First-principles data

compound	system	functional	remark	C_Q(¹⁷O) [MHz]	asymmetry parameter of the nuclear quadrupole interaction
amorphous InGaZnO_x (In/Ga/Zn molar ratio 4/2/3)	O atom (bonded to 3 In and 1 Zn; 2.89 Å from the defect) at an O vacancy holding one H (charge -1; as H on metal; the missing O was bonded to 1 In, 1 Ga and 2 Zn; nearest metals Zn at 1.6 Å, Ga at 1.7 Å, Zn at 2.0 Å, In at 2.6 Å and Zn at 3.2 Å)	r2SCAN meta-GGA	such values missed their lab check; a learned potential made the glass; it may ionize in a larger cell; metals trap two of the electrons, and in HSE06 such forms are almost never as stable as charge +1; the sign means little, as η is near 1	2.04	0.95